{"formula": "cubic indium monophosphide", "sg": "F-43m, No. 216", "case": "glide on (111) with slip vector 1/6[11-2], in the glide set", "xc": "r2SCAN", "remark": "not checked against measurements", "unstable stacking-fault energy, relaxed only along the normal [mJ/m²]": 1105, "normalised shear displacement at the peak of the γ-line, out-of-plane relaxation only": 0.5, "ideal shear strength (atoms relaxed only normal to the slip plane) [GPa]": 14.97, "generalized stacking fault energy (GSFE) at the end of the slip path, relaxed only normal to the fault plane [mJ/m²]": 23.1}
{"formula": "cubic ruthenium monoaluminide", "sg": "Pm-3m, No. 221", "case": "shear displacement by [001] across the (110) plane", "xc": "LDA on r2SCAN geometries", "remark": "not checked against measurements; the true top may lie between two points", "unstable stacking fault energy γ_usf with in-plane relaxation also allowed [mJ/m²]": 1059}
{"formula": "hexagonal zirconium", "sg": "P63/mmc, No. 194", "case": "glide on (0001) with slip vector 1/3[1-100], under 2% compressive biaxial strain in the plane", "xc": "RPBE on r2SCAN geometries", "remark": "not checked against measurements", "unstable stacking-fault energy, relaxed only along the normal [mJ/m²]": 262, "generalized stacking fault energy (GSFE) at the end of the slip path, relaxed only normal to the fault plane [mJ/m²]": 215}
{"formula": "tetragonal moly disilicide", "sg": "I4/mmm, No. 139", "case": "shear displacement by [100] across the (011) plane, between atomic planes 0.97 Å apart, under 2% tensile biaxial strain in the plane", "xc": "LDA on r2SCAN geometries", "remark": "not checked against measurements", "unstable stacking-fault energy, relaxed only along the normal [mJ/m²]": 1901}
{"formula": "cubic iron monoaluminide", "sg": "Pm-3m, No. 221", "case": "glide on (110) with slip vector 1/2[1-11]", "xc": "RPBE on r2SCAN geometries", "remark": "not checked against measurements", "unstable stacking fault energy γ_usf with in-plane relaxation also allowed [mJ/m²]": 744}
{"formula": "cubic AlIr", "sg": "Pm-3m, No. 221", "case": "shear displacement by [001] across the (110) plane, under 3% compressive strain along the plane's normal, counting the work against that constant stress", "xc": "PBEsol on r2SCAN geometries", "remark": "not checked against measurements", "unstable stacking-fault energy, relaxed only along the normal [mJ/m²]": 2441}
{"formula": "AlSb", "sg": "F-43m", "case": "slip by 1/6[11-2] on (111), in the glide set, under 3% tensile strain along the plane's normal, counting the work against that constant stress", "xc": "PBEsol on r2SCAN geometries", "remark": "not checked against measurements", "unstable stacking-fault energy, relaxed only along the normal [mJ/m²]": 1006, "generalized stacking fault energy (GSFE) at the end of the slip path, relaxed only normal to the fault plane [mJ/m²]": 19.9}
{"formula": "cubic boron monoarsenide", "sg": "F-43m, No. 216", "case": "glide on (111) with slip vector 1/2[1-10], in the shuffle set, under 2% tensile biaxial strain in the plane", "xc": "PBEsol on r2SCAN geometries", "remark": "not checked against measurements", "unstable stacking-fault energy, relaxed only along the normal [mJ/m²]": 2925}
{"formula": "CdS", "sg": "F-43m", "case": "slip by 1/6[11-2] on (111), in the glide set, beside an intrinsic fault, as in twinning", "xc": "r2SCAN", "remark": "not checked against measurements", "unstable stacking energy measured from the perfect lattice, with relaxation only perpendicular to the slip plane [mJ/m²]": 608, "normalised shear displacement at the peak of the γ-line, out-of-plane relaxation only": 0.5, "ideal shear strength (atoms relaxed only normal to the slip plane) [GPa]": 8.61, "total fault energy after complete slip with respect to the perfect lattice (normal relaxation only) [mJ/m²]": -9.9}
{"formula": "cubic cadmium(II) telluride", "sg": "F-43m, No. 216", "case": "glide on (111) with slip vector 1/6[11-2], in the glide set, under 2% compressive biaxial strain in the plane", "xc": "PBEsol on r2SCAN geometries", "remark": "not checked against measurements", "unstable stacking-fault energy, relaxed only along the normal [mJ/m²]": 576, "generalized stacking fault energy (GSFE) at the end of the slip path, relaxed only normal to the fault plane [mJ/m²]": 12.0}
{"formula": "hexagonal gallium mononitride", "sg": "P63mc, No. 186", "case": "glide on (10-10) with slip vector 1/3[-12-10], between atomic planes 1.79 Å apart, under 3% compressive strain along the plane's normal, counting the work against that constant stress", "xc": "r2SCAN", "remark": "not checked against measurements", "unstable stacking-fault energy, relaxed only along the normal [mJ/m²]": 2738, "normalised shear displacement at the peak of the γ-line, out-of-plane relaxation only": 0.5, "ideal shear strength (atoms relaxed only normal to the slip plane) [GPa]": 28.21}
{"formula": "hexagonal carborundum", "sg": "P63mc, No. 186", "case": "glide on (0001) with slip vector 1/3[-1100], 4H polytype, in the glide set, under 3% compressive strain along the plane's normal, counting the work against that constant stress", "xc": "r2SCAN", "remark": "not checked against measurements", "unstable stacking-fault energy, relaxed only along the normal [mJ/m²]": 3340, "normalised shear displacement at the peak of the γ-line, out-of-plane relaxation only": 0.5, "ideal shear strength (atoms relaxed only normal to the slip plane) [GPa]": 59.75, "generalized stacking fault energy (GSFE) at the end of the slip path, relaxed only normal to the fault plane [mJ/m²]": 21.1}
{"formula": "cubic cadmium(II) selenide", "sg": "F-43m, No. 216", "case": "glide on (111) with slip vector 1/6[11-2], in the glide set", "xc": "PBEsol on r2SCAN geometries", "remark": "not checked against measurements", "unstable stacking-fault energy, relaxed only along the normal [mJ/m²]": 602, "generalized stacking fault energy (GSFE) at the end of the slip path, relaxed only normal to the fault plane [mJ/m²]": 6.8}
{"formula": "NiSi", "sg": "Pnma", "case": "slip by [010] on (001), between atomic planes 0.93 Å apart, axes b < a < c", "xc": "LDA on r2SCAN geometries", "remark": "not checked against measurements", "unstable stacking fault energy γ_usf with in-plane relaxation also allowed [mJ/m²]": 1493}
{"formula": "orthorhombic palladium monosilicide", "sg": "Pnma, No. 62", "case": "shear displacement by [100] across the (010) plane, between atomic planes 1.72 Å apart, axes b < a < c", "xc": "LDA on r2SCAN geometries", "remark": "not checked against measurements", "unstable stacking-fault energy, relaxed only along the normal [mJ/m²]": 1471}
{"formula": "cubic PdCu3", "sg": "Pm-3m, No. 221", "case": "glide on (111) with slip vector 1/2[1-10], between atomic planes 2.12 Å apart", "xc": "PBEsol on r2SCAN geometries", "remark": "not checked against measurements", "unstable stacking fault energy γ_usf with in-plane relaxation also allowed [mJ/m²]": 275}